First-principles data

hybrid DFT (HSE06) predicts that the VPt₂Pd₆(100) surface (#69) (d_slab = 3.8 Å) has a theoretical bandgap of 0.00 eV.
DFT (r2SCAN) predicts that Arᵢ[0] in Sc₂FeAl₄Si₂ (#139) (supercell size: 36 atoms) has an average DOS within approximately ±0.4 eV of the Fermi level of 0.384 states/eV per atom.
HSE12 gives the Sn₃Sb₂As(001) surface (#139) (d_slab = 17.9 Å) (remark: doubtful) a work function Φ of 4.34 eV.
DFT (r2SCAN) predicts that the CaCo₂Sn₂(100) surface (#139) (d_slab = 4.2 Å) has a theoretical bandgap of 0.00 eV.
DFT (LDA) predicts that the Sc₆Se₂S₃(010) surface (#12) (d_slab = 16.4 Å) has an average DOS within approximately ±0.2 eV of the Fermi level of 0.628 states/eV per atom.
DFT (PBEsol) gives Te substituting for As in Ga6N2P3As (P3m1) (1 in 4) (remark: doubtful: the moment doesn't fit the electron count, so bands are partly filled on this k-mesh) a theoretical HOMO-LUMO gap of 0.000 eV.
r2SCAN+D3(BJ) gives Br substituting for Te (site 2 of 2) in Pt3SSe3Te2 (Cm) (1 in 12) an average DOS within approximately ±0.4 eV of the Fermi level of 0.280 states/eV per atom.
r2SCAN+SOC predicts that the (010) surface of Th2Al2C3 (Pnnm) (17.3 Å film) has a work function Φ of 3.03 eV.
hybrid DFT (HSE06) gives the AgCu₆(110) surface (#71) (d_slab = 10.5 Å) a theoretical bandgap of 0.00 eV.
vdW-DF-cx predicts that chalcopyrite zinc tin diarsenide has a theoretical HOMO-LUMO gap of 0.000 eV.
N12 predicts that Rh_Y[0] (next to 3 Mg, 12 Rh and 1 Y) in MgY₃Rh₈ (#8) (supercell size: 36 atoms) has an average DOS within approximately ±0.4 eV of the Fermi level of 0.940 states/eV per atom.
PBEsol+DMFT predicts that V_Ir[0] in IrCoNi₂Al₄ (#166) (supercell size: 32 atoms) has a largest lasting magnetic moment of any d shell in the paramagnetic regime of 0.431 μB and a max. d-shell μ_inst of 1.361 μB.
DFT (LDA) predicts that V_K[0] in KHg₂AlS₄ (#23) (32-atom supercell, referenced to the pure elements) (remark: doubtful: it includes the strain energy of another functional's geometry) has a formation enthalpy of 4.32 eV.
DFT (r2SCAN) gives the SnGe₃Se₃Te(11-20) surface (#160) (d_slab = 10.1 Å) a theoretical Eg^dir of 1.098 eV.
DFT (PBEsol) gives the TiIrGe(11-20) surface (#187) (d_slab = 4.2 Å) an average DOS within approximately ±0.2 eV of the Fermi level of 1.084 states/eV per atom.
rVV10 predicts that Br_Se (site 2 of 2) in InGa₅Se₂S₄ (#8) (1-in-6 replacement) has a ΔE_sub of 0.78 eV.
EV93 predicts that W_Nb in V₃TaNb₂C₆ (#2) (1-in-4 replacement) has an average DOS within approximately ±0.4 eV of the Fermi level of 0.441 states/eV per atom.
optB88-vdW predicts that Au_Pt in CaLaPt₄ (#216) (1-in-16 replacement) (remark: doubtful: it includes the strain energy of another functional's geometry) has a ΔE_sub of 0.56 eV.
HISS gives the (11-20) surface of Co3NiCu2 (P-6m2) (3.7 Å film) (remark: doubtful: the cells may be in different spin or electronic states, so their differences needn't come from the stated change) an average DOS within approximately ±0.2 eV of the Fermi level of 0.208 states/eV per atom and a spin polarisation near the Fermi level of 6.28 %.
DFT (r2SCAN) gives CdHgGeSe₄ (#82) a mean atomic volume of 27.1 Å³ per atom.
hybrid DFT (HSE06) gives the Mg₂NiSi(11-20) surface (#194) (d_slab = 6.1 Å) a theoretical bandgap of 0.00 eV.
hybrid DFT (HSE06) gives CrNi₃ (#123) an average DOS within approximately ±0.4 eV of the Fermi level of 0.801 states/eV per atom.
hybrid DFT (HSE06) predicts that the Y₂SiSe(10-10) surface (#166) (d_slab = 4.7 Å) has an average DOS within approximately ±0.2 eV of the Fermi level of 0.387 states/eV per atom.
hybrid DFT (HSE06) gives As_Te (site 2 of 3) in molybdenum(IV) telluride (#187) (2.38% As-doped) a theoretical widest gap in the density of states around EF of 0.808 eV, a theoretical HOMO-LUMO gap of 0.377 eV, a net spin magnetization integrated over the cell of 1 μB and a max. atomic spin moment ms of 0.221 μB. As measured, undoped MoTe2 (2H) has a band gap of 1.0 eV (bulk, approximate value).